{"formula": "Pb2CdSSe2", "sg": "Imm2, #44", "xc": "PET-OMat-S (machine-learned potential)", "remark": "without LO-TO splitting", "highest optical phonon frequency at Γ [1/cm]": 176}
{"formula": "Ca4AuAgN2", "sg": "Amm2, #38", "xc": "SevenNet-l3i5+D3(BJ) (machine-learned potential)", "remark": "without LO-TO splitting", "highest optical phonon frequency at Γ [1/cm]": 429}
{"formula": "Ca2Ti2SnO8", "sg": "C2/m, #12", "xc": "rigid-ion Morse (force field)", "remark": "without LO-TO splitting", "highest optical phonon frequency at Γ [1/cm]": 790}
{"formula": "KNa2VO4", "sg": "I-42m, #121", "xc": "DFT (PBEsol)", "remark": "without LO-TO splitting", "highest optical phonon frequency at Γ [1/cm]": 818}
{"formula": "ScBiS3", "sg": "P21/m, #11", "xc": "PET-OMat-S (machine-learned potential)", "remark": "without LO-TO splitting", "highest optical phonon frequency at Γ [1/cm]": 328}
{"formula": "FeCo4Pt", "sg": "P6/mmm, #191", "xc": "EAM (force field)", "remark": "without LO-TO splitting", "highest optical phonon frequency at Γ [1/cm]": 313}
{"formula": "Y2Pt6Si", "sg": "R-3m, #166", "xc": "DFT (PBEsol)", "remark": "without LO-TO splitting", "highest optical phonon frequency at Γ [1/cm]": 459}
{"formula": "TaRu3Al2", "sg": "P4/mmm, #123", "xc": "DFT (PBEsol)", "remark": "without LO-TO splitting", "highest optical phonon frequency at Γ [1/cm]": 377}
{"formula": "K4PdAs2", "sg": "R-3m, #166", "xc": "PET-OMAD-S (machine-learned potential)", "remark": "without LO-TO splitting", "highest optical phonon frequency at Γ [1/cm]": 288}
{"formula": "La2Ir2Cu", "sg": "Immm", "xc": "DFT (PBEsol)", "remark": "without LO-TO splitting", "highest optical phonon frequency at Γ [1/cm]": 219}
{"formula": "FeIr3Zn2", "sg": "Cmmm", "xc": "r2SCAN meta-GGA", "remark": "without LO-TO splitting", "highest optical phonon frequency at Γ [1/cm]": 268}
{"formula": "ZrIrP", "sg": "Pnma, #62", "xc": "PET-OMat-S (machine-learned potential)", "remark": "without LO-TO splitting", "highest optical phonon frequency at Γ [1/cm]": 363}
{"formula": "CoPd5", "sg": "Cmmm", "xc": "DFT (PBEsol)", "remark": "without LO-TO splitting", "highest optical phonon frequency at Γ [1/cm]": 234}
{"formula": "SrCaPdGa", "sg": "Amm2, #38", "xc": "DFT (PBEsol)", "remark": "without LO-TO splitting", "highest optical phonon frequency at Γ [1/cm]": 199}
{"formula": "K5AuP2", "sg": "R-3m, #166", "xc": "DFT (PBEsol)", "remark": "without LO-TO splitting", "highest optical phonon frequency at Γ [1/cm]": 309}
{"formula": "Cu4GaTe5", "sg": "R3m, #160", "xc": "DFT (PBEsol)", "remark": "without LO-TO splitting", "highest optical phonon frequency at Γ [1/cm]": 237}